Calculated properties

According to rev-vdW-DF2, the reaction Al(N(CH3)2)* + H* → Al* + HN(CH3)2* on Al/Cu-terminated θ-CuAl2(101) (remark: this method puts whole depositions too far uphill) has a ΔEr (each adsorbed species calculated separately) of 0.20 eV. At the r²SCAN level, Oᵢ migration in niobium carbide (NbC) (space group Fm3̄m) (at rest O takes a site of C and pushes that atom out, at the highest saddle for diffusion in three dimensions, O next to 4 C and 3 Nb) shows a q_Bader(O) of -1.10 e and a QTAIM atomic basin volume of O of 7.4 Å³. At the r2SCAN with semicore states level, an O atom (bonded to 3 Ga at 1.82 to 2.03 Å) in Ga-Zn-O in the amorphous phase (Ga:Zn at. ratio 2:1) (defect-free, quenched sample 7) (remark: such values missed their lab check; a learned potential made the glass) shows a ¹⁷O quadrupole coupling constant (C_Q) of 5.10 MHz. According to r²SCAN, boron arsenide (BAs) (space group F4̄3m) (in shear on (001) along [110], other stresses relaxed) (remark: not checked against measurements) has a shear strain (engineering) at peak stress of 26.2 %. According to r2SCAN on HSE06 geometries, an Ir dopant on a Ti site in antiferrodistortive strontium titanate (charge +1, spin 1, about C1 symmetry, nucleus: Sr with 12 O at 2.64 to 2.87 Å, 3.4 Å from the atom with the most spin) (remark: some of the distortion may be the host's own) has a spin-up minus spin-down electron count in the atom's Voronoi cell of 0.002 electrons. According to HSE06 ΔSCF on r2SCAN geometries, an O atom (neighbours Ga at 1.85 Å (which has 4 O), Ga at 1.87 Å (4 O), Ga at 2.01 Å (5 O); 1.96 Å from the defect) at an O vacancy with one H 3.4 Å away (charge +1; as H on metal; the missing O was bonded to 1 In and 3 Ga; the metals nearest to the vacant site are Ga at 1.8 Å, Ga at 2.0 Å, Ga at 2.2 Å, In at 2.7 Å and Ga at 3.3 Å) in In-Ga-O in the amorphous phase (In:Ga at. ratio 1:2) (remark: not checked against measurements; a learned potential made the glass; without the cell's charged background, about 0.2 eV higher per unit of positive charge) has a ΔBE(O 1s) relative to the O mean in the defect-free film of 0.69 eV. At the LDA on r2SCAN+rVV10 geometries level, a monoclinic P21/c HfO₂ (001) film sandwiched between short-circuited Ru(0001) electrodes (8 cation planes thick, clamped to the polar phase's lattice, twofold axis a along the polar phase's long axis, hcp Ru strained to fit the film, abrupt single-domain model) (remark: the same calculation in HSE06 missed its lab check; the electrode is strained by up to 6.4%) shows a conduction band offset from the electrode Fermi level, mean of both interfaces of 1.12 eV and a p-type SBH (average of both contacts) of 2.85 eV. At the harmonic transition-state theory on rev-vdW-DF2 level, loss of one H atom from adsorbed HN(CH₃)₂ to the surface, forming N(CH₃)₂* and H*, on Al-terminated NiAl(100) (remark: this method missed its lab check on barriers) shows a log10 of the rate constant of the forward reaction in s⁻¹ at 200 °C of 7.9, a log10 of the rate constant of the forward reaction in s⁻¹ at 300 °C of 8.9, a log10 of the rate constant of the forward reaction in s⁻¹ at 400 °C of 9.6, a log10 of the reverse rate constant in s⁻¹ at 300 °C, per site at unit coverages of 2.3 and a log10 of the reactive sticking probability at 300 °C of 0.0. According to HSE, a Ti dopant on a Ga site paired with a Zn dopant on a Ga site in beta-gallium oxide (space group C2/m) (charge +1, spin 1/2, on the Ga site with 4 O at a mean 1.84 Å and the Ga site with 6 O at a mean 2.00 Å, about C1 symmetry, nucleus: Ga with 6 O at 1.93 to 2.07 Å, 2.04 Å from the atom with the most spin) has a spin-up minus spin-down electron count in the atom's Voronoi cell of -0.006 electrons, a s contribution to the site's PAW-sphere spin magnetisation of -0.003 electrons and a net p-electron spin within the atom's projector augmented-wave sphere of -0.005 electrons. According to HSE, defect complex of C_O and H near the interface of amorphous HfO₂ on amorphous InGaZnO₄ (0.9 Å into the amorphous InGaZnO4 from interface 1) (remark: one site in one model; a metastable level; the glass itself may hold the carrier; includes a wider rearrangement of the stack; an unsure charge correction; this method missed its lab check) has an E(+4/+3) − EV, with EV of amorphous InGaZnO₄ of 2.24 eV. According to HSE, an N vacancy with added 2 H near the interface of Al2O3 on GaN(0001) (6.2 Å into the GaN from interface 2, the N face, (000-1), of GaN against Al2O3) (remark: one site in one model) has a total spin magnetisation in charge state +2 of 1 μ_B and a highest Hirshfeld atomic spin density, on Ga, q = +2 of 0.28 μ_B. At the ωB97M-V//r2SCAN+rVV10 level, O2 adsorbed on fluorinated MgO(111), with 13.1 bridging F per nm² (coverage 1.09 per nm², intact) (remark: not checked against measurements) shows an adsorption energy (negative if bound) of -0.10 eV. According to r²SCAN, Ir (fcc) sigma-3 (111)[11̄0] symmetric tilt grain boundary containing Ta (one solute atom per 0.77 nm²) (remark: only its sign was checked against measurements) has a ΔW_sep per solute atom (Rice-Wang), solute at the most stable site of either fracture surface, negative for embrittlement of -0.33 eV and a segregation-induced change in ideal work of fracture per unit area, solute at its most stable site on either fracture surface of -0.07 J/m^2. At the PBEsol on HSE06 geometries level, an O vacancy (charge 0; 1.2 Å into the amorphous Al2O3 from the interface; nearest its centre are Al at 1.4 Å, Al at 1.5 Å and O at 2.2 Å) in a stack of amorphous Al2O3 on amorphous InGa3Zn2O8 (remark: atoms' shifts narrowly missed their lab check; one small model of the interface; includes a wider rearrangement of the stack; atoms move off their sites) shows a defect-induced O 1s core-level binding-energy shift without final-state effects, for an individual atom 2.9 Å from the defect centre of 0.11 eV, a defect-induced Zn 2p core-level binding-energy shift without final-state effects, for an individual atom 2.9 Å from the defect centre of -0.23 eV, an initial-state O 1s core-level shift (CLS) in binding energy due to the defect for a single atom at 3.1 Å from its centre (lower in value of 2 inequivalent sites there) of -0.40 eV, a change in O 1s binding energy on introducing the defect (initial-state model, single atom, higher in value of 2 kinds of site 3.1 Å from the defect centre) of 0.39 eV, a defect-induced Al 2p core-level binding-energy shift without final-state effects, for an individual atom 3.2 Å from the defect centre of 0.16 eV and a defect-induced O 1s core-level binding-energy shift without final-state effects, for an individual atom 3.2 Å from the defect centre of -0.02 eV. At the r²SCAN level, Rh migration by the vacancy mechanism in MoC (space group P-6m2) (on C's site, paired with a vacancy of C) (remark: not checked against measurements; the host rearranges differently round the pair and the lone vacancy) shows an impurity–vacancy binding energy (positive if attractive) of 1.05 eV. At the rev-vdW-DF2 level, the surface step Co(CO)₄(ads) → Co(CO)₃(ads) + CO(ads) on Al/Co-terminated CoAl(110) with a preadsorbed CH₃CH(CH₂)CH₃ coverage of 2.2 nm⁻² (0.91 nm² cell) (remark: this method missed its lab check on clean surfaces' barriers) shows an Ea,app (from the gas-phase reactant) of -4.13 eV.